Calculated properties

DFT-r2SCAN predicts that cubic SrCaAl₄ (F4̄3m) has an energy of formation of -0.31 eV per atom.

DFT-PBE gives cubic HfRu₃B (Pm3̄m) a net moment of 0.00 μB per atom.

r2SCAN+rVV10 gives rhombohedral Be₁₁CP₆ (R3) a density of 2.31 g/cm³, an energy above competing phases of 55 meV/atom and a cohesive energy of 4.25 eV/atom.

DFT-HSE06 gives tetragonal NaAcS₂ (I4₁/amd) a computed band gap of 3.52 eV.